Calculated properties

At the r2SCAN level, a neutral P-on-S antisite in La3P2S (space group P-3m1) (54-atom cell) shows a density of states within about 0.4 eV of the Fermi level of 0.283 states/eV per atom.

At the LDA level, Cu1 I1 Mg1 P1 (space group Pmm2) shows a density of states within about 0.4 eV of the Fermi level of 0.475 states/eV per atom.

According to r2SCAN, the strontium tantalum oxide Sr3Ta2O7 (space group I4/mmm) has a density of states within about 0.4 eV of the Fermi level of 0.219 states/eV per atom.

At the HSE06 level, intermetallic HfMoGa6 (space group P4/mmm) shows a density of states within about 0.4 eV of the Fermi level of 0.272 states/eV per atom.